Simulation summary

According to DFT-HSE06, the (110) surface of La2PAs (P4/mmm) (6.0 Å film) (remark: doubtful: this k-mesh is coarse for a metal) has an ionization potential of 3.9 eV.
According to DFT (LDA), a (001) slab of AgSbS2 (P2/c, No. 13) (10.8 Å thin film) has an ionization potential of 5.6 eV.
At the DFT-HSE06 level, a film, in (11-20) orientation, of KScSe2 (ca. 14 Å thick, in the ordered crystal's own setting, outermost K sites occupied by Ag) shows an ionization potential of 5.9 eV.
According to DFT-PBEsol, the point defect Bi_Sn (6-fold site) in a sheet of Sn2O3 (1 of 12 replaced) (remark: doubtful) has an ionization potential of 5.5 eV.
According to N12-SX, the (010) surface of K2Li2HfSe4 (C2/m) (6.0 Å film) has an ionization potential of 3.5 eV.
According to DFT-HSE06, a 2D form of FePb2C6N6 (P-3, No. 147) (2L) has an ionization potential of 5.2 eV.
At the DFT-HSE06 level, the (010) surface of MgCdS2 (Cm) (6.1 Å film) shows an ionization potential of 6.7 eV.
According to DFT-HSE06, a (010) slab of MgHg2Te3 (Imm2, No. 44) (6.9 Å thin film) has an ionization potential of 5.9 eV.
According to WC, the (100) surface of AlB2PAs2 (Imm2) (8.8 Å film) has an ionization potential of 5.4 eV.
At the DFT-r2SCAN level, a (001) slab of Zn2ZrF8 (C2/m, No. 12) (12.8 Å thin film) shows an ionization potential of 8.6 eV.
According to DFT-PBEsol, the (001) surface of BaMoO4 (P21/m) (14.9 Å film) has an ionization potential of 5.7 eV.
According to rev-vdW-DF2, a 2D form of ordered WS1.5Se0.5 (Cm, No. 8) (2L) (remark: doubtful) has an ionization potential of 5.8 eV.
According to DFT-HSE06, a 2D form of ordered WSe0.5Te1.5 (P2/m, No. 10) (1-layer) (remark: doubtful) has an ionization potential of 5.2 eV.
At the DFT-HSE06 level, a (010) slab of Rb2TiBr4I2 (C2/m, No. 12) (3.7 Å thin film) shows an ionization potential of 6.7 eV.
At the DFT-PBEsol level, a (100) slab of ordered ZnS0.25Te0.75 (I-42m, No. 121) (11.8 Å thin film) shows an ionization potential of 4.9 eV.
According to DFT-HSE06, a 2D form of MnCr2O8 (P-3, No. 147) (1-layer) has an ionization potential of 9.9 eV.